{"formula": "amorphous InGaZnO4 (cooled at 3 K/ps)", "case": "O atom (of a hydroxyl; neighbours Ga at 1.91 Å (which has 5 O), In at 2.31 Å (3 O); H at 0.967 Å; 0.97 Å from the defect) at interstitial H (charge -1; as a hydroxyl; nearest metals Ga at 2.4 Å, In at 2.6 Å, Ga at 2.7 Å, Ga at 2.9 Å and Zn at 3.1 Å)", "xc": "HSE06 on r²SCAN geometries", "remark": "such values missed their lab check; a learned potential made the glass; metals trap two of the electrons, and in HSE06 such forms are almost never as stable as charge +1; the sign means little, as η is near 1", "¹⁷O C_Q [MHz]": -7.13, "quadrupole asymmetry parameter η": 0.98}